First-principles data

HSE06@PBE gives ferroelectric LiNbO3 a computed band gap E_g of 5.45 eV. In the lab, it shows an optical gap of 3.8 eV (single crystal, onset of fundamental absorption, approximate).
LDA predicts that the (110) surface of NiO (space group Fm-3m) (5.7 Å film) (remark: doubtful) has a computed band gap E_g of 0.00 eV. Measurements on bulk NiO (rocksalt, Fm-3m) find a band gap of 4.2 eV.
r2SCAN predicts that a sheet of WMoS3Se (space group Cm) (2 layers) has a computed band gap E_g of 1.21 eV.
r2SCAN+rVV10 gives the monoclinic IrCoSi2 (001) surface (space group P21) (film 4.6 angstroms in thickness) a computed band gap E_g of 0.00 eV.
HSEsol predicts that trigonal Ba2SrHfTi2O9 (space group P3m1) has a computed band gap E_g of 3.61 eV.
HSE06@PBE gives the t-ZrO2 (100) surface (film 3.6 angstroms in thickness) a computed band gap E_g of 5.42 eV. As measured, bulk ZrO2 (tetragonal, P42/nmc) has a band gap of 5.8 eV.
r2SCAN gives the (110) surface of AgInTe2 (space group I-42d) (9.1 Å film) a computed band gap E_g of 1.40 eV. Experiment gives bulk AgInTe2 (chalcopyrite, I-42d) a band gap of 0.96 eV.
PBEsol+D3 gives the rhombohedral ordered Cd0.6Hg0.4S0.8Se0.2 (11-20) surface (space group R3m) (film 4.2 angstroms in thickness) a computed band gap E_g of 1.94 eV.
HSE06@PBE gives the α-NaFeO2-type SrHfN2 (11-20) surface (space group R-3m) (film 8.2 angstroms in thickness) a computed band gap E_g of 1.48 eV.
PBEsol gives the rhombohedral ordered In0.4Ga0.6As (11-20) surface (space group R3m) (film 8.2 angstroms in thickness) a computed band gap E_g of 1.00 eV. Measurements on In0.4Ga0.6As (alloy, F-43m) find a band gap of 0.9 eV (polycrystal, direct, n-type, extrapolated to 0 K, optical absorption).
HSE06@PBE gives the orthorhombic Cd3SeS2 (110) surface (space group Cmc21) (film 6.3 angstroms in thickness) a computed band gap E_g of 2.80 eV.
HSE06@PBE gives the trigonal ordered AlAs0.5P0.5 (11-20) surface (space group P3m1) (film 9.8 angstroms in thickness) a computed band gap E_g of 2.34 eV.